1. reaction WCl* → W* + Cl* on Si-terminated tetragonal WSi$_{2}$(112) precovered with 12.1 Si per nm², supercell area of 1.24 nm²: harmonic transition-state theory on RPBE//rev-vdW-DF2 (remark: the surface itself rearranges; the layer rearranges into a higher form than its reference, and a lower one may exist) log10 of the backward rate constant in s⁻¹ (300 °C, per site at unit coverages) 6.1
2. binding of C$_{6}$H$_{8}$O$_{7}$ to aqueous [Sb(OH)$_{4}$]⁻, giving [Sb(C$_{6}$H$_{4}$O$_{7}$)(H$_{2}$O)$_{2}$]⁻ with release of 2 H$_{2}$O, ligand, in any protonation state: citrate: ωB97M-V/SMD//B3LYP-D4 with 12 explicit outer waters (remark: not checked against measurements, and ωB97M-V/SMD's mean absolute error on binding constants is 2.5 log units) log10 of the equilibrium constant at 25 °C 12.3, standard Gibbs energy of reaction at 25 °C -70.2 kJ/mol
3. cleavage by aqueous HCl of the Ti–N bond in a Ti(OH)$_{3}$-NHTi(OH)$_{3}$ cluster modeling the oxidized surface of titanium nitride, 3 extra explicit H2O, [preassociated etchant] = 1 M, via initial coordination of the entering group to the metal: r2SCAN-D4/SMD//B3LYP-D4 (remark: this method missed its lab check; includes the metal's uptake of water; the metal may hold too few waters; forms with a further bridge, which can be much lower, were left out) Gibbs energy of the reactant complex relative to the separated reactants (25 °C) -58.1 kJ/mol, Gibbs energy of the intermediate relative to the separated reactants (with the bond whole and a new group other than water on the metal, 25 °C) -55.7 kJ/mol
4. monoclinic zirconia, C atom occupying an O lattice site, O site type: 3 × Zr at mean 2.09 Å, spin polarization 1 μB at q = +5 and 0 μB at q = +4, metastable minimum used for q = +4: DD-r2SCAN (remark: it has rearranged away from the named sites; one charge is never the lowest (negative U); such values missed their lab check) relaxation energy (charge +5, from the geometry of charge +4) 1.78 eV, Huang Rhys factor (charge +5, from the geometry of charge +4) 50, effective phonon energy (charge +5, along the +5/+4 configuration coordinate) 32 meV, relaxation energy (charge +4, from the geometry of charge +5) 1.77 eV, Huang Rhys factor (charge +4, from the geometry of charge +5) 37, effective phonon energy (charge +4, along the +5/+4 configuration coordinate) 44 meV
5. cubic rhodium in #225, (111) cleavage through a layer of substitutional Ti on Rh sites, 4.0 Ti atoms/nm² (1 per 4 primitive surface cells), charge-neutral supercell, cleaved between atomic layers 2.19 Å apart: r2SCAN meta-GGA (remark: r2SCAN probably overstates the clean faces' magnetism) largest atomic magnetic moment (at a rigid opening of 2.2 Å) 0.50 μB, largest atomic magnetic moment (rigidly separated, far apart) 0.49 μB
6. clean 4H-SiC (11$\bar{2}$0), surface C atom (bonded to 3 Si, and to Si of the adsorbate; 0.1 Å above the adsorbate-free surface's top heavy atom) beside reacted SiMe3Cl (split into C2H6ClSi (on C and Si) and CH3 (on Si)), adsorbed at a surface density of 0.93 × 10¹⁴ per cm²: HSE06 ΔSCF on r2SCAN+rVV10 geometries (remark: its lab check passed, but had no case like this; other products may be lower) core-level C 1s binding energy (from the vacuum level of the adsorbate-free surface, calibrated to one measured line) 288.76 eV, core-level C 1s binding-energy shift (relative to the substrate's own line) 0.87 eV
7. adsorbed Mo3 cluster on an α-cristobalite SiO$_{2}$(101) slab with areal densities of 2.4 nm⁻² for OSi(CH3)3 and 2.4 nm⁻² for OH, most stable three-dimensional or standing geometry: r2SCAN+rVV10 (remark: may include a change of the surface itself; an atom lies within the surface) net Bader charge on the cluster 0.40 e
8. wurtzite gallium nitride, Be atom occupying a Ga lattice site neighboring a Ca atom occupying a Ga lattice site, total magnetization (μB): 0 for q = 0, 1 for q = -1: r2SCAN meta-GGA (remark: one vibration describes it poorly; from an extrapolated curve; such values missed their lab check) Huang Rhys factor (charge 0, from the geometry of charge -1) 14, Huang Rhys factor (charge -1, from the geometry of charge 0) 56
9. amorphous oxide with a metal composition of In:Ga:Zn = 1:4:1, O atom (bonded to 2 In and 1 Ga; to 1 In and 2 Ga without the defect; 3.27 Å from the defect) at interstitial H (charge -1; as H on metal; nearest metals In at 1.8 Å, In at 3.0 Å, Ga at 3.1 Å, Ga at 3.2 Å and Ga at 3.2 Å): HSE06 on r2SCAN geometries (remark: such values missed their lab check; a learned potential made the glass; usually not the lowest form at this charge; includes a lasting rearrangement of the glass) quadrupole coupling C_Q of ¹⁷O 4.17 MHz
10. subsurface interstitial B under the Al/Rh-terminated RhAl(110) surface, 1.3 B atoms/nm², most stable site 2.15 to 4.3 Å deep: rev-vdW-DF2 height of B above the clean surface's top atoms -3.16 Å, distance from B to the nearest Al 2.02 Å, distance from B to the nearest Rh 2.06 Å, Bader charge of B -0.73 e
11. indium zinc oxide (amorphous, 1 In per 2 Zn), Zn atom (bonded to 4 O; 3.53 Å from the defect) at two interstitial H from a split H2 (charge 0; as one H on metal and a hydroxyl; the metals nearest to either H are Zn at 1.6 Å, Zn at 2.4 Å, Zn at 2.4 Å, Zn at 2.5 Å and In at 2.6 Å): HSE06 on r2SCAN geometries (remark: such values missed their lab check; a learned potential made the glass) quadrupole coupling C_Q of ⁶⁷Zn -27.9 MHz
12. Si0.5Ge0.5(100)-(2×1), with one Cl on each dimer atom, N atom (in FN; bonded to F, and to Si and Ge of the surface) of reacted NF3 (split into FN (on Ge and Si), F (on Si) and F (on Ge)), coverage 0.82 per nm²: r2SCAN on r2SCAN+rVV10 geometries (remark: one random arrangement of the alloy; other products may be lower; less sure, as electrons probably drifted into a level that the hole pulls down) Bader charge of N (with the core hole, counting its charge) -0.85 e, adsorbate's gain of Bader electrons with the core hole (which overstates the charge transfer) 0.63
13. Pd(111)/w-Ga$_{0.67}$Sc$_{0.33}$N(0001)/Pd(111) capacitor in short circuit, thickness 8 cation planes, cation-ordered alloy (zigzag chains of the less abundant cation), fcc-Pd strained in plane to the ferroelectric, atomically sharp interfaces, monodomain: LDA on r2SCAN+rVV10 geometries (remark: the same calculation in r2SCAN+rVV10 missed its lab check; includes any change in the interface's bonding) change in the electron barrier on polarization switching (pointing away from the electrode minus toward it) 0.16 eV
14. MoOBr adsorbate on Si-terminated Mo$_{3}$Si(110) bearing 11.8 O atoms nm⁻², supercell area of 1.35 nm²: r2SCAN+rVV10//rev-vdW-DF2 (remark: the same calculation in rev-vdW-DF2 missed its lab check on clean surfaces; the surface itself rearranges; the layer rearranges into a higher form than its reference, and a lower one may exist; the layer has a lower arrangement that the search missed) adsorption energy (negative if bound) -4.85 eV, change in adsorption energy from the clean surface (positive if weaker) 0.31 eV
15. clean Al(111) surface, O atom (bonded to 3 Al of the surface) of reacted Mo(CO)6 (split into C6MoO5 (on Al) and O (on Al)), adsorbed at a surface density of 0.91 × 10¹⁴ per cm²: r2SCAN on r2SCAN+rVV10 geometries (remark: other products may be lower) Bader charge of O (ground state) -1.75 e, Bader charge of O (with the core hole, counting its charge) -1.06 e, adsorbate's gain of Bader electrons with the core hole (which overstates the charge transfer) 0.37
16. Si vacancy with added 2 H near the interface of nitrided SiO2 on 4H-SiC(11-20), depth 2.2 Å in 4H-SiC, interface 1: r2SCAN meta-GGA (remark: one site in one model; a nearby site is lower; a lower state of another sort isn't counted; not checked against measurements) binding energy (positive if bound) relative to 2 free H atoms (Fermi level at the CBM of 4H-SiC) 8.41 eV